First-principles data

Calculations on Zn2Co3Ti (space group P4/mmm) with GGA-PBEsol yield a B0 of 192 GPa.
With r²SCAN, we obtain for IrBi2 (space group Fm-3m) a B0 of 109 GPa.